Computed values

Q: What does r²SCAN give for CaO₂ (calcium peroxide) (Cmcm) (-3% (001) biaxial strain)?
A: The energy relative to the unstrained cell is 16.41 meV/atom and the mean in-plane stress, positive in tension is -6.322 GPa.

Q: What does r²SCAN give for Pb₃Sn₂Se₂Te₃ (Imm2) (remark: without LO-TO splitting)?
A: The top optical phonon is 136 cm⁻¹.

Task: estimate the GFN1-xTB (tight binding) result for Cu₂HgBrCl₂I (P1).
Answer: lowest optical phonon at the zone centre (negative if imaginary) 47.37 cm⁻¹

Task: estimate the r²SCAN result for VSi₂ (vanadium disilicide) (Fddd) (-1% (100) biaxial strain).
Answer: density of states within about 0.2 eV of the Fermi level 0.434 states/eV per atom, energy relative to the unstrained cell 3.606 meV/atom and mean in-plane stress, positive in tension -4.730 GPa

Task: estimate the r²SCAN result for B19 WIr (-1.5% (100) biaxial strain).
Answer: lowest optical phonon at the zone centre (negative if imaginary) 89.24 cm⁻¹

Q: What does SOGGA11 give for WPt₂Ni (I4/mmm)?
A: The resistivity times mean free path, ρλ (in the basal plane) is 10.05 10⁻¹⁶ Ω m² and the resistivity times mean free path, ρλ (along c) is 18.48 10⁻¹⁶ Ω m².

Task: estimate the r2SCAN+D3(BJ)-ATM+SOC result for niobium gallium carbide MAX phase (P6₃/mmc).
Answer: volume 14.3 Å³ per atom

Task: estimate the GGA-PBEsol result for double perovskite Ba2MgWO6 (Fm-3m).
Answer: shear modulus (Hill average) 81.92 GPa, Young's modulus (Hill average) 204.6 GPa, elastic constant C11 224.4 GPa, elastic constant C12 91.59 GPa, elastic constant C44 94.25 GPa and Poisson's ratio (Hill average) 0.249

Q: What does LDA give for MgZn4Te5 (I-4m2)?
A: The mean electron mass is 0.10 electron masses.

Task: estimate the HSE result for Cd₆SeS₅ (P6̄2m).
Answer: calculated band gap 1.46 eV

Task: estimate the HSE result for La₂Pd₂PBiO₂ (P4mm).
Answer: volume 19.6 Å³ per atom

Task: estimate the GGA-PBEsol result for Ta₂Nb₇ (C2/m) (+1% (100) biaxial strain) (remark: without LO-TO splitting).
Answer: top optical phonon 200 cm⁻¹

Task: estimate the PET-OMAD-S (machine-learned potential) result for Pd2P (Fm-3m).
Answer: shear modulus (Hill average) 37.71 GPa, Young's modulus (Hill average) 105.8 GPa, elastic constant C11 224.8 GPa, elastic constant C12 161.1 GPa, elastic constant C44 42.22 GPa and Poisson's ratio (Hill average) 0.403

Q: What does PET-OMat-S (machine-learned potential) give for HgCu (R3̄m)?
A: The highest zone-centre vibration of the computed cell is 136.5 cm⁻¹.

Task: estimate the LDA result for V₈Rh (I4/mmm).
Answer: density of states within about 0.2 eV of the Fermi level 1.150 states/eV per atom

Q: What does MS0 give for CsKH2I4 (I422)?
A: The energy of formation is -0.89 eV per atom.